DFT results

At the DFT-PBEsol level, the band of the twist of CH2 bonded to C and N (mixed with the wag of CH2 bonded to C and N; 4 modes per cell) at the reacting site after the step Hf(NEtMe)4 → Hf(NEtMe)3* + NEtMe* on bare Si(100), with buckled dimers (p(2×2)) (1.2 nm² cell) (remark: the product may have lower forms) shows a mean harmonic wavenumber weighted by IR intensity of 1273 1/cm.
According to DFT-r2SCAN, the vacancy–F complex (V$_\text{Hf}$–F$_\text{O}$) in hafnon (hafnium silicate) (charge -3, Cs symmetry, local vibrational mode: the only one, mainly a stretch of Si-F, in a phonon gap) (remark: its lab check passed, but had no case like this) has a harmonic vibrational frequency of 827 1/cm and an ω$_{harm}$ (²⁸Si → ³⁰Si at one Si 1.62 Å from defect F) of 817 1/cm.
According to HSE06 at r2SCAN's lattice, the F–F complex (F$_\text{i}$–F$_\text{O}$) in low quartz (silica) (charge 0, C1 symmetry, local vibrational mode: the highest of 2, mainly a stretch of Si-F, in a phonon gap) (remark: its lab check passed, but had no case like this) has a harmonic vibrational frequency of 951 1/cm.
According to DFT-PBEsol, the band of the Al-N stretch of NH2 bonded to Al (mixed with the motion of the slab's own bonds; one mode per cell) at the reacting site after the step N-H* + SiMe3(NMe2) → N-SiMe3* + HNMe2 on (10$\bar{1}$0) surface of AlN with one NH$_{2}$ group bonded to each outermost aluminum and one hydrogen atom to each outermost nitrogen (in-plane cell area of 0.9 nm²) (remark: the product may have lower forms) has a harmonic frequency of 707 1/cm.
At the HSE06 at r2SCAN's lattice level, C on Si's site next to Mg on Si's site in beta-Si3N4 (P63/m) (charge -2, C1 symmetry, local vibrational mode: the highest of 3 found about its light atoms, mainly a stretch of N-C) (remark: further local modes may be missing) shows a harmonic vibrational frequency of 1456 1/cm.
At the DFT-r2SCAN level, the Zn–Si complex (Zn$_\text{Ga}$–Si$_\text{Ga}$) in InGaZnO$_{4}$ (IGZO) (#10) (Ga and Zn ordered in rows, charge 0, C1 symmetry, local vibrational mode: the 4th highest of 4) (remark: its lab check passed, but had no case like this) shows a harmonic vibrational frequency of 792 1/cm and a harmonic LVM frequency ω with ³⁰Si instead of ²⁸Si as the defect Si atom of 785 1/cm.
According to rev-vdW-DF2, the band of the torsion of OH bonded to Hf (mixed with the motion of the slab's own bonds; one mode per cell) at the reacting site before the step O-H* + MoO2Cl2 → O-MoO2Cl* + HCl on hydroxylated monoclinic HfO2(-111), with 2.3 terminal OH and 2.3 bridging OH per nm² (1.3 nm² cell) (remark: such values missed their lab check in r2SCAN+rVV10; less sure, as it couples to atoms that were held) has a harmonic frequency of 544 1/cm.
According to DFT-PBEsol, the band of the Si-O stretch of OH bonded to Si (mixed with the motion of the slab's own bonds; the higher in wavenumber of 2 such; one mode per cell) on (0001)-oriented SiC (4H polytype) with one OH bonded to each uppermost silicon atom (in-plane cell area of 1.0 nm²) (remark: an idealized termination) has a harmonic frequency of 919 1/cm.
According to DFT-PBEsol, the band of the Ge-O stretch of O bonded to Ge and Si (mixed with the Si-O stretch of O bonded to Ge and Si; one mode per cell) at the reacting site after the step O-H* + SiMe3(NMe2) → O-SiMe3* + HNMe2 on Ge(100)-(2×1) with coadsorbed OH and H (one pair per dimer, all OH along one edge of the dimer row) (in-plane cell area of 1.3 nm²) (remark: the product may have lower forms) has a harmonic frequency of 475 1/cm.
At the r2SCAN+rVV10 level, the band of the wag of CH2 bonded to C and S (mixed with the rock of CH3 bonded to C; one mode per cell) at the reacting site after the step EtSH → SEt* + H* (EtSH dissociates at a bond to H) on Ru(0001) with no preadsorbed species (in-plane cell area of 1.0 nm²) (remark: such values missed their lab check in r2SCAN+rVV10; the product may have lower forms) shows a harmonic frequency of 1238 1/cm and a harmonic wavenumber after deuteration (H → D) of 989 1/cm.
At the ωB97X-D3(BJ) level, gaseous VOBr (name: bromooxovanadium) shows a harmonic vibrational wavenumber (mode 1 of 3, in increasing order) of 78 1/cm, a harmonic vibrational wavenumber (mode 2 of 3, in increasing order) of 304 1/cm and a harmonic vibrational wavenumber (mode 3 of 3, in increasing order) of 1112 1/cm.
At the DFT-r2SCAN level, the H–Cd complex (H$_\text{i}$–Cd$_\text{Ga}$) in wurtzite gallium nitride (charge 0, Cs symmetry, local vibrational mode: the 4th highest of 4, mostly of atoms other than the defect's H, in a phonon gap) (remark: its lab check passed, but had no case like this) shows a harmonic vibrational frequency of 407 1/cm, a harmonic vibrational frequency of the deuterated defect (H → D) of 397 1/cm and a harmonic frequency ω with nitrogen-15 substituted for one nitrogen-14 atom at a distance of 1.02 Å from the defect's hydrogen of 396 1/cm.
At the ωB97X-D3(BJ) level, gaseous WF(OH)⁺ (quartet, cation of: fluoro(hydroxo)tungsten) shows a harmonic vibrational wavenumber (mode 1 of 6, in increasing order) of 68 1/cm, a harmonic vibrational wavenumber (mode 2 of 6, in increasing order) of 624 1/cm, a harmonic vibrational wavenumber (mode 3 of 6, in increasing order) of 627 1/cm, a harmonic vibrational wavenumber (mode 4 of 6, in increasing order) of 772 1/cm, a harmonic vibrational wavenumber (mode 5 of 6, in increasing order) of 888 1/cm and a harmonic vibrational wavenumber (mode 6 of 6, in increasing order) of 3817 1/cm.
According to DFT-r2SCAN, C on O's site next to interstitial H in monoclinic ZrO2 (P21/c) (charge +1, at a 3-fold site of O, C1 symmetry, local vibrational mode: the 2nd highest of 3, a bend or wag of H across its bond to C) has a harmonic vibrational frequency of 1373 1/cm, a harmonic vibrational frequency of the deuterated defect (H → D) of 1024 1/cm, a vibrational frequency in the harmonic approximation with the defect's C labelled as ¹³C rather than ¹²C of 1370 1/cm and an ω$_{harm}$ (¹⁶O→¹⁸O, one O at 1.50 Å from defect C) of 1370 1/cm.
According to r2SCAN+rVV10, the band of the antisymmetric Mo-O stretch of O bonded to Mo (one mode per cell) at the reacting site after the step C-H* + MoO2Cl2 → C-MoO2Cl* + HCl on H-passivated diamond(111) with a single H on each top-layer C (in-plane cell area of 0.9 nm²) (remark: the product may have lower forms) has a harmonic frequency of 977 1/cm and a harmonic wavenumber after deuteration (H → D) of 977 1/cm.
According to DFT-r2SCAN, a P dopant on an In site in cubic indium oxide (charge +2, C2 symmetry, local vibrational mode: the 2nd highest of 4) (remark: its lab check passed, but had no case like this) has a harmonic vibrational frequency of 895 1/cm.